Simulation summary

Q: What does r²SCAN+rVV10 give for monolayer NbOBr2 (NbOI2 type) (lowest form kept from a search in a 1×1 cell, on the polar form's lattice, space group P2/m) (remark: not checked against measurements; only roughly relaxed, and may have returned to the polar or another known form)?
A: The energy relative to the polar phase is 7.00 meV per 8-atom cell, the magnitude of the electrostatic potential step across it is 0.000 V and the thickness measured from the bottom atomic plane to the top atomic plane is 4.21 angstrom.